Computed values

| formula | space group | functional | real part of the relative permittivity at 633 nm | Im(ε) at 633 nm |
|---|---|---|---|---|
| intermetallic Sr₂Au₅Ga₃ | P-4m2 | r2SCAN | -12 | 17 |
| BaPd₂SnSb (barium palladium tin antimonide) | P4/nmm | r2SCAN | -7.5 | 9.2 |
| intermetallic Pd₈Ag₂Al | C2/m | r2SCAN | -9.6 | 20 |
| ScTaC (scandium tantalum carbide) | Pmmn | r2SCAN | -2.2 | 16 |
| YPt₂B (yttrium platinum boride) | P6₂22 | r2SCAN | 4.5 | 21 |
| BaMgGa2Al | I-4m2 | r2SCAN | 1.9 | 23 |
| intermetallic CaYPt₄ | F-43m | r2SCAN | 2.4 | 20 |
| CuAu₂GeSe₄ | I-4 | r2SCAN | 3.1 | 5.7 |
| Ti2Mo | Pnma | r2SCAN | 0.64 | 30 |
| Ti5Ge2Sb | I4/mcm | r2SCAN | 4.2 | 18 |
| Mo2CoNi | Pmmm | r2SCAN | -2.6 | 31 |
| LaRhSb (lanthanum rhodium antimonide) | P6₃/mmc | r2SCAN+rVV10 | 0.65 | 12 |